Calculations on N_O near the interface of the SiO2-capped polar faces of GaN (1.2 Å into amorphous SiO2 from interface 2 (N face, (000-1), of GaN), site bonded to 2 Si) with HSE (remark: one site in one model; includes a wider rearrangement of the stack; not converged with the cell's size; this method missed its lab check) yield a disproportionation energy U_eff for 2 D^q → D^(q+1) + D^(q−1), q = +2 of 1.14 eV, a disproportionation energy U_eff for 2 D^q → D^(q+1) + D^(q−1), q = +1 of 2.19 eV and a disproportionation energy U_eff for 2 D^q → D^(q+1) + D^(q−1), q = 0 of -0.94 eV.
With r²SCAN, we obtain for C_i near the SiO2/4H-SiC interface, polar (0001) and (000-1) faces (2.1 Å into the amorphous SiO2 from interface 1, the Si face, (0001), of 4H-SiC against SiO2, bonded to 1 O at charge +2, bonded to 1 H + 1 O + 1 Si at charge -1) (remark: one site in one model; its rebonding leaves an atom further out short of a bond; the defect moves or rebonds away from this site; its depth differs with its charge; the same calculation in HSE06 missed its lab check) a disproportionation energy U_eff for 2 D^q → D^(q+1) + D^(q−1), q = +1 of -0.97 eV.